Computed values

Task: estimate the r2SCAN result for cubic praseodymium ruthenium oxide Pr2Ru2O7 in Fd-3m.
Answer: 1D u_rms(Pr) at 298 K 0.082 Å, 1D u_rms(Ru) at 298 K 0.055 Å and 1D u_rms(O) at 298 K 0.074 Å

Q: What does r2SCAN+U give for monoclinic Mn2Na3O6Sb in C2/m?
A: The 1D u_rms(Na) at 298 K is 0.102 Å, the 1D u_rms(Mn) at 298 K is 0.077 Å, the 1D u_rms(Sb) at 298 K is 0.059 Å and the 1D u_rms(O) at 298 K is 0.078 Å.

Task: estimate the r2SCAN result for BaGeSi3O9 in P-6c2.
Answer: 1D u_rms(Ba) at 298 K 0.100 Å, 1D u_rms(Ge) at 298 K 0.061 Å, 1D u_rms(Si) at 298 K 0.061 Å and 1D u_rms(O) at 298 K 0.088 Å

Q: What does r2SCAN give for O3-NaO2Rh?
A: The 1D u_rms(Na) at 298 K is 0.090 Å, the 1D u_rms(Rh) at 298 K is 0.053 Å and the 1D u_rms(O) at 298 K is 0.069 Å.

Q: What does r2SCAN+rVV10 give for orthorhombic F2MoO2 in Cmcm?
A: The 1D u_rms(Mo) at 298 K is 0.080 Å, the 1D u_rms(O) at 298 K is 0.111 Å and the 1D u_rms(F) at 298 K is 0.117 Å.

Q: What does r2SCAN give for trigonal silver scandium aluminum oxide Ag2ScAlO4 in P-3m1?
A: The 1D u_rms(Ag) at 298 K is 0.093 Å, the 1D u_rms(Sc) at 298 K is 0.073 Å, the 1D u_rms(Al) at 298 K is 0.070 Å and the 1D u_rms(O) at 298 K is 0.075 Å.

Q: What does r2SCAN+U give for Sr5Mn3O12F in P63/m?
A: The 1D u_rms(Sr) at 298 K is 0.095 Å, the 1D u_rms(Mn) at 298 K is 0.079 Å, the 1D u_rms(O) at 298 K is 0.117 Å and the 1D u_rms(F) at 298 K is 0.148 Å.

Task: estimate the r2SCAN result for Co3InSnS2 in R-3m.
Answer: 1D u_rms(Co) at 298 K 0.072 Å, 1D u_rms(In) at 298 K 0.087 Å, 1D u_rms(Sn) at 298 K 0.096 Å and 1D u_rms(S) at 298 K 0.072 Å

Task: estimate the r2SCAN result for orthorhombic GeSiTi in Cmcm.
Answer: 1D u_rms(Ti) at 298 K 0.062 Å, 1D u_rms(Ge) at 298 K 0.073 Å and 1D u_rms(Si) at 298 K 0.069 Å

Task: estimate the r2SCAN result for triclinic gadolinium ruthenium oxide GdRuO4 in P-1.
Answer: 1D u_rms(Gd) at 298 K 0.070 Å, 1D u_rms(Ru) at 298 K 0.056 Å and 1D u_rms(O) at 298 K 0.081 Å

Q: What does r2SCAN give for double perovskite BiNdO6Sr2?
A: The 1D u_rms(Sr) at 298 K is 0.092 Å, the 1D u_rms(Nd) at 298 K is 0.070 Å, the 1D u_rms(Bi) at 298 K is 0.058 Å and the 1D u_rms(O) at 298 K is 0.100 Å.

Q: What does r2SCAN give for orthorhombic HLiNd2O3 in Immm?
A: The 1D u_rms(Li) at 298 K is 0.119 Å, the 1D u_rms(Nd) at 298 K is 0.064 Å, the 1D u_rms(O) at 298 K is 0.079 Å and the 1D u_rms(H) at 298 K is 0.143 Å.

Q: What does r2SCAN give for orthorhombic palladium silicide Pd2Si in Pnma?
A: The 1D u_rms(Pd) at 298 K is 0.083 Å and the 1D u_rms(Si) at 298 K is 0.082 Å.

Q: What does r2SCAN give for trigonal Al3Ca3O14SbSi2 in P321?
A: The 1D u_rms(Ca) at 298 K is 0.097 Å, the 1D u_rms(Al) at 298 K is 0.073 Å, the 1D u_rms(Sb) at 298 K is 0.063 Å, the 1D u_rms(Si) at 298 K is 0.073 Å and the 1D u_rms(O) at 298 K is 0.095 Å.

Task: estimate the r2SCAN+U result for monoclinic cesium vanadium fluoride CsVF4 in P2/c.
Answer: 1D u_rms(Cs) at 298 K 0.135 Å, 1D u_rms(V) at 298 K 0.082 Å and 1D u_rms(F) at 298 K 0.135 Å

Q: What does r2SCAN give for AgSc(CO3)2 in C2/c?
A: The 1D u_rms(Ag) at 298 K is 0.140 Å, the 1D u_rms(Sc) at 298 K is 0.082 Å, the 1D u_rms(C) at 298 K is 0.091 Å and the 1D u_rms(O) at 298 K is 0.119 Å.